Computed values

r²SCAN predicts that a Ga atom (bonded to 4 O; 2.95 Å from the defect) at an O vacancy (charge +2; the missing O was bonded to 1 In and 2 Ga; nearest metals In at 1.9 Å, Ga at 2.5 Å, Ga at 2.6 Å, Ga at 3.0 Å and Ga at 3.3 Å) in a-InGaZnO (In:Ga:Zn = 2:3:1) (remark: such values missed their lab check; a learned potential made the glass) has a ⁷¹Ga quadrupolar coupling constant C_Q of 15.9 MHz and an EFG asymmetry parameter η of 0.45. DD-PBE0 on HSE06 geometries predicts that the (N_O + Ga_Hf) complex in hafnium zirconate (HfZrO4) in #7 (polar orthorhombic phase, Hf and Zr in alternate (001) planes, charge +1, spin 1/2, on the O site with 2 Hf and 1 Zr at a mean 2.11 Å, about C1 symmetry) has a sum of Ga atomic spin populations of -0.01 electrons, a sum of Hf atomic spin populations of 0.01 electrons, a sum of N atomic spin populations of 0.79 electrons, a sum of O atomic spin populations of 0.21 electrons and a sum of Zr atomic spin populations of 0.00 electrons. LAK on r²SCAN geometries predicts that a Ga atom (bonded to 4 O; 3.42 Å from the defect) at an O vacancy (charge +2; the missing O was bonded to 2 In and 1 Ga; nearest metals Ga at 2.0 Å, In at 2.1 Å, In at 2.5 Å, In at 3.0 Å and In at 3.2 Å) in a-InGaO (In:Ga = 1:2) (remark: such values missed their lab check; a learned potential made the glass; the sign means little, as η is near 1) has a ⁷¹Ga quadrupolar coupling constant C_Q of 14.8 MHz. HSE06 ΔSCF on r²SCAN geometries predicts that a-InGaZnO (In:Ga:Zn = 5:1:3) (defect-free) (remark: such values missed their lab check; a learned potential made the glass) has a shift of the mean BE(O 1s) − BE(In 3d) versus crystalline In2O3, maximum over 6 quenched samples of 0.06 eV, a 1σ scatter of the shift in mean BE(O 1s) − mean BE(In 3d) over 6 quenched structures of 0.05 eV, a change in mean BE difference (O 1s minus Zn 2p) relative to crystalline ZnO, 6-sample quench average of -0.44 eV, a change in the average core-level binding-energy difference O 1s minus Zn 2p from crystalline ZnO, minimum among 6 quenched samples of -0.55 eV, a shift of the mean BE(O 1s) − BE(Zn 2p) versus crystalline ZnO, maximum over 6 quenched samples of -0.35 eV and a 1σ scatter of the shift in mean BE(O 1s) − mean BE(Zn 2p) over 6 quenched structures of 0.1 eV.